carbon-doped oxide (SiCOH) with one CH3 for every three Si (amorphous Si30C10O55H30 model), reaction Si-O + CH3OH → Si-OCH3 + H-O of one molecule with one Si-O bond, at one 1.62 Å bond picked for a low transition state, with the attacked Si bonded to 4 O, and the leaving O to 2 Si at an angle of 122° to the bond / PBE0-D3(BJ) on r²SCAN+rVV10 geometries (remark: the glass is a bond-switching model; a higher saddle may lie on the way) / calculated band gap Eg at Γ for the transition structure: 8.08 eV